First-principles data

When V2TmK2RbO8 in P-3m1, trigonal is calculated with HSEsol (remark: 4f levels left out), the computed direct gap E_g^dir is 5.21 eV and the computed E_g^SOC is 5.07 eV. We ran learned potential, on a structure that it relaxed and DFT didn't on the (001) facet of cesium niobium oxide (CsNb2O5) in Pnma, orthorhombic (slab: large) and found that its MLIP adsorption energy of CO at the MLIP-relaxed geometry, without DFT relaxation is -0.26 eV. When strontium gold arsenide (Sr2AuAs) in I41/amd, tetragonal (spin polarization neglected) is calculated with r2SCAN, the heat of formation is -1.1 eV atom⁻¹. We ran r2SCAN on Mg5PtIn in P4/mmm and found that its surface energy for the energetically favored orientation and termination is 0.69 J/m^2 and its work function of the most stable termination of the lowest-energy surface is 3.80 eV. We ran r2SCAN on Sc5Mg12Al intermetallic in P31m, trigonal and found that its shear modulus is 21 GPa and its Young modulus is 55 GPa. We ran r²SCAN+rVV10 on ordered In0.5Al0.5F3 in R-3, rhombohedral and found that its shear modulus is 40 GPa and its Young modulus is 90 GPa. When LiZn3InS5 in P1 is calculated with HSE06, the computed direct gap E_g^dir is 3.05 eV and the computed E_g^SOC is 3.03 eV. When copper iron sulfide (CuFeS2) in Pna21, orthorhombic is calculated with r2SCAN, the total magnetic moment per atom is 0.0 Bohr magnetons per atom. We ran r2SCAN on Ruddlesden-Popper ZrBa2O4 in I4/mmm, tetragonal and found that its shear modulus is 59 GPa and its Young modulus is 152 GPa. When NaGe3P3 in Pnma is calculated with r²SCAN+rVV10, the theoretical density is 3.76 g/cc, the decomposition energy ΔE_d (compound minus competing phases) is 56 meV/atom and the energy of cohesion is 3.58 eV atom⁻¹. When the (2-1-13) facet of Bi5GdGe6Te15 in P31m, trigonal is calculated with r²SCAN+rVV10, the surface energy σ is 0.4 J/m^2. When the (210) facet of CaAu intermetallic in Pnma, orthorhombic is calculated with r2SCAN, the surface energy σ is 0.7 J/m^2. When kyawthuite (BiSbO4) is calculated with r²SCAN+rVV10, the theoretical density is 8.48 g/cc, the decomposition energy ΔE_d (compound minus competing phases) is -81 meV/atom and the energy of cohesion is 4.38 eV atom⁻¹. We ran LDA against the same structure relaxed again on double perovskite WCa3O6 (compare: structure) and found that its LDA energy above the lower-energy polymorph in the trial report is 6 meV/atom. We ran HSEsol on Mg12Zn12In2Te13Se13 in R3 and found that its theoretical density is 4.62 g/cc. When the (010) facet of platinum boride (Pt3B) in P2221, orthorhombic (sites: 1) is calculated with RPA, on RPBE's structures, the adsorption energy ΔE_ads of H at the random-phase approximation (RPA) level is -0.47 eV. We ran r2SCAN on tantalum niobium tin carbide (TaNbSnC) in R-3m, rhombohedral and found that its volume per atom is 16 Å³/atom. We ran r²SCAN+rVV10 on CsTi3PbBi3 in R-3m and found that its shear modulus is 18 GPa and its Young modulus is 46 GPa. We ran r²SCAN+rVV10 on AlGaZnLi2S5 in C2, monoclinic and found that its decomposition energy ΔE_d (compound minus competing phases) is 18 meV/atom. When Ni3Ir2Pt2 intermetallic in R-3m, rhombohedral is calculated with r2SCAN, the shear modulus is 116 GPa and the Young modulus is 302 GPa. When the (0001) facet of calcium zinc arsenide (CaZn3As3) in P63/mmc, hexagonal is calculated with r2SCAN, the surface energy σ is 0.3 J/m^2. When zinc aluminum selenide (ZnAlSe2) in P-3m1, trigonal is calculated with r²SCAN+rVV10, the theoretical density is 4.36 g/cc, the decomposition energy ΔE_d (compound minus competing phases) is 97 meV/atom and the energy of cohesion is 3.46 eV atom⁻¹. When LaSb3O14P2 in R-3m, rhombohedral is calculated with r²SCAN+rVV10, the theoretical density is 4.60 g/cc, the decomposition energy ΔE_d (compound minus competing phases) is 4 meV/atom and the energy of cohesion is 5.20 eV atom⁻¹. When Sc2AlSiSe4 in P-3m1 is calculated with an optimally tuned hybrid with spin-orbit coupling, the computed electronic band gap is 1.3 eV.